## Pt2HfGe3 (space group #6)
DFT (LDA) results
remark: doubtful: it includes the strain energy of another functional's geometry
E_form: -0.29 eV per atom